First-principles data

compound, symmetry, case, theory, remark, net magnetization [μB per atom]
Fe2Ir, C2/m, "(001) surface, 5.8 Å film", PBEsol, -, 1.71
RhCu4Al5, -, "(110) film, about 9 Å thick ({310} on the underlying cubic axes), with Co for the outermost Cu", HSE06, doubtful, 0.18
wurtzite MnTe(11-20), -, 8.9 Å film, r2SCAN, not the ground state, 2.50
ZrFeNi4, F-43m, -, r2SCAN-L, -, 0.64
tetragonal TaCoAl2(110), "P4/mmm, tetragonal", 10.0 Å film, LDA, doubtful, 0.06
SrFe2Se4, I4/m, -, r2SCAN, -, 0.86
W2Mo, -, "(101) film, about 12 Å thick ({310} on the underlying cubic axes), with Cr for the outermost W", PBEsol, -, 0.26
tetragonal BaTiNiAs2(100), "I-4m2, tetragonal", 12.0 Å film, MS1, -, 0.11
orthorhombic Fe2Pt3Al(010), "Cmmm, orthorhombic", 17.5 Å film, vdW-DF-C09, -, 1.09
trigonal RhCo3Ni2(11-20), "P3m1, trigonal", 3.8 Å film, r2SCAN, -, 1.45
LaGd3Cd12, P-6m2, -, r2SCAN, -, 1.40
orthorhombic MnCoGe(010), "Pnma, orthorhombic", 3.7 Å film, HSE06, -, 1.98
trigonal Np2TaRh9, "P-3m1, trigonal", -, HISS, doubtful: the cell isn't fully relaxed, 0.54
orthorhombic Fe5Ir7, "Cmmm, orthorhombic", -, HSEsol, not the ground state, 1.53
tetragonal Ru5Co4Ni, "P4/m, tetragonal", -, TM, doubtful, 0.44
orthorhombic YFeO3(100), -, 11.1 Å film, PBEsol, -, 0.66